r2SCAN+D4 gives thorium nitride chloride [P4/nmm] a net magnetization of 0.0 Bohr magnetons per atom.
HSEsol gives Cs2PbSnI6 [Fm-3m] a net magnetization of 0.0 Bohr magnetons per atom.
vdW-DF-cx predicts that ZrTiCl [P-3m1] has a net magnetization of 0.0 Bohr magnetons per atom.
DFT (r2SCAN) predicts that LiBaInSb2 [I-4m2] has a net magnetization of 0.0 Bohr magnetons per atom.
hybrid DFT (HSE06) gives NaScSe2 [R-3m] a net magnetization of 0.0 Bohr magnetons per atom.
r2SCAN+rVV10 predicts that Gd(OH)2Br [P2_1/m] has a net magnetization of 0.0 Bohr magnetons per atom.
r2SCAN+rVV10 predicts that HgPt2I6 [Pc] has a net magnetization of 0.0 Bohr magnetons per atom.
DFT (r2SCAN) gives Sr2OsO5 [C2/c] a net magnetization of 0.0 Bohr magnetons per atom.
r2SCAN+rVV10 gives Nb2I7 [C2] a net magnetization of 0.0 Bohr magnetons per atom.
vdW-DF-cx predicts that trigonal GST-147 has a net magnetization of 0.0 Bohr magnetons per atom.
DFT-PBE gives CuAl2-type Ta2Ni [I4/mcm] a net magnetization of 0.0 Bohr magnetons per atom.
HSEsol predicts that PtTeCl [Pnma] has a net magnetization of 0.0 Bohr magnetons per atom.
DFT-PBE predicts that potassium osmate [I4/mmm] has a net magnetization of 0.2 Bohr magnetons per atom.
r2SCAN+U gives Li3Mn4O7 [R3] a net magnetization of 1.2 Bohr magnetons per atom.
DFT (r2SCAN) predicts that Ra2AgO3 [C2/m] has a net magnetization of 0.0 Bohr magnetons per atom.
DFT (r2SCAN) gives Cs2PdI3Br3 [P4/mmm] a net magnetization of 0.0 Bohr magnetons per atom.